Simulation summary

Sn10In12Mg2PTe23 (Imm2, orthorhombic) by r2SCAN+rVV10 -> E_form -0.4 eV/atom
Ba3Ge2S2 (P2/c) by DFT-r2SCAN -> E_form -1.5 eV/atom
Al5GeSe4 (P31m) by DFT-r2SCAN -> E_form -0.6 eV/atom
AgSbO3 (C2/m, monoclinic) by DFT-r2SCAN -> E_form -1.1 eV/atom
titanium gallium nitride (Ti3GaN) (Cmcm, orthorhombic) by DFT-r2SCAN -> E_form -1.2 eV/atom
Na8Ba4Mg3Zn(PO4)8 (P-1) by DFT-r2SCAN -> E_form -2.7 eV/atom
strontium lead tin telluride (Sr3Pb2SnTe6) (C2/m, monoclinic) by DFT-r2SCAN -> E_form -1.2 eV/atom
Nd5NiBi2 intermetallic (Pbam, orthorhombic) by DFT-r2SCAN -> E_form -0.7 eV/atom